Simulation summary

An added Cl atom (bonded to 1 Si at 2.03 Å; 5.5 Å into the amorphous SiO2 from the interface) at an O dangling bond (backed by one Si) with Cl in place of the O (charge 0; 5.5 Å into the amorphous SiO2 from the interface) in a stack of model structure 3 for the SiO2-on-Si(001) system was studied in r²SCAN ΔSCF on HSE06 geometries (remark: atoms' shifts narrowly missed their lab check; one small model of the interface), where its Cl 2p3/2 peak position in binding energy (zero at the Si VBM, one-point experimental calibration) equals 199.82 eV.
A Cl atom (bonded to Si; Cl-Si 2.21 Å) of intact adsorbed Si2Cl6 on clean m-ZrO2(-111) (areal coverage of 0.75 per square nanometer) was studied in r²SCAN ΔSCF on r²SCAN+rVV10 geometries (remark: its lab check passed, but had no case like this; at best metastable, as a reacted form is lower), where its Cl 2p3/2 binding energy (referenced to the vacuum level of the adsorbate-free surface, calibrated to one measured line) equals 203.24 eV.
Within r²SCAN ΔSCF on r²SCAN+rVV10 geometries, a Cl atom (bonded to Ti of the surface) of the adsorbed product of the step BCl3 → BCl2* + Cl* on clean (100)-oriented TiN surface (areal coverage of 0.86 per square nanometer) (remark: its lab check passed, but had no case like this; the product may have lower forms) is found to have a BE(Cl 2p3/2) relative to the Fermi edge with single-line experimental calibration of 198.03 eV.
A Cl atom (bonded to Mo, and to Rh of the surface; one of 2 alike) of intact adsorbed MoCl5 on bare Rh(111) (coverage 1.01 per nm²) was studied in RPBE ΔSCF on r²SCAN+rVV10 geometries (remark: its lab check passed, but had no case like this; includes a rearrangement of the slab), where its BE(Cl 2p3/2) relative to the Fermi edge with single-line experimental calibration equals 198.46 eV.